At the PET-OMat-S (machine-learned potential) level, ordered In₀.₂Ga₀.₆Al₀.₂N (R3m) (+1.6% biaxial strain in the (0001) plane, other dimensions held) shows a lowest zone-centre optic mode frequency (negative when imaginary) of 72.33 cm-1.
At the PBEsol level, Ta₂Si (I4/mcm) (+3% biaxial strain in the (001) plane) shows a lowest zone-centre optic mode frequency (negative when imaginary) of 105.0 cm-1.
At the HSE06 level, WRuAl (P3₁12) shows a lowest zone-centre optic mode frequency (negative when imaginary) of 80.48 cm-1.
According to rVV10, SbF₃ (Ama2) (at 2 GPa) (remark: doubtful: it relaxed to a cell whose proportions differ from the given one's by over 8%) has a lowest zone-centre optic mode frequency (negative when imaginary) of 59.30 cm-1.
At the PBEsol level, AlB₂P₃ (P3m1) (-1.5% uniaxial strain along [0001]) shows a lowest zone-centre optic mode frequency (negative when imaginary) of 104.4 cm-1, an average κ_L at 300 K of 73.58 W/(m K), a κ_L (⊥ c, 300 K) of 85.62 W/(m K), a c-axis κ_lat at 300 K of 49.50 W/(m K) and an orientation-averaged phonon thermal conductivity at 300 K for isotopically pure material of 75.52 W/(m K).
According to r²SCAN, chalcopyrite AgInSe2 (I-42d) has a lowest zone-centre optic mode frequency (negative when imaginary) of 24.21 cm-1.
According to LDA, ZrSn2O6 (P-31m) has a lowest zone-centre optic mode frequency (negative when imaginary) of 98.76 cm-1, a ⟨ε_∞⟩ of 4.591, a directionally averaged long-wavelength refractive index of 2.143 and a refractive index difference n_e − n_o of -0.051.
According to HSE06+D3, ScSeCl (Pmmn) has a lowest zone-centre optic mode frequency (negative when imaginary) of 83.93 cm-1.
At the LDA level, Sr₂AsCl (R-3m) shows a lowest zone-centre optic mode frequency (negative when imaginary) of 104.2 cm-1.
According to PBEsol, Pb₄SnS₄Se (R-3m) (-2% biaxial strain in the (0001) plane) has a lowest zone-centre optic mode frequency (negative when imaginary) of 35.70 cm-1.
At the r²SCAN+D3(BJ) level, WVS₂Se₂ (P3m1) shows a lowest zone-centre optic mode frequency (negative when imaginary) of 26.80 cm-1.
At the PBEsol level, hcp Ag (P63/mmc) (+6.75% shear strain between [0001] and [11-20]) shows a lowest zone-centre optic mode frequency (negative when imaginary) of 62.14 cm-1.